In7As2Sb5 in P1 / HSE (remark: doubtful: the step to a band edge, which was taken from another method's bands, may not hold here) / calculated electronic gap between occupied and empty levels: 0.144 eV
monoclinic ordered Sc0.375Ga0.125Al0.5N in Cm, substitutional strontium on the scandium site (site 1 of 3), 1/6 substitution / SCAN+rVV10 / calculated electronic gap between occupied and empty levels: 1.130 eV
triclinic Al15Ga6P19Si2 in P1, two solute atoms far from each other / LDA / calculated electronic gap between occupied and empty levels: 0.000 eV
orthorhombic CGe3Si4 in Pmm2, substitutional nitrogen on the carbon site, 1/4 substitution / LDA / calculated electronic gap between occupied and empty levels: 0.000 eV
ZrSn3S6Se2 in P3m1, Te substituting for Se (next to 3 Zr), 1 in 6 / GAM / calculated electronic gap between occupied and empty levels: 0.140 eV
rhombohedral silver arsenate (Ag3AsO4) in R3c / GGA-PBEsol / calculated electronic gap between occupied and empty levels: 0.155 eV
alpha-SrSiO3 in C2/c, Sb substituting for Si (site 2 of 2), 1 in 6 / DD-RSH-CAM / calculated electronic gap between occupied and empty levels: 4.659 eV / total magnetic moment per cell: 1 μ_B / maximum spin magnetic moment on a single atom: 0.329 μ_B
trigonal ordered PbSn2S1.5Se1.5 in P3m1, neutral sulfur monovacancy (site 2 of 3), 36 atoms/cell / WC / calculated electronic gap between occupied and empty levels: 0.000 eV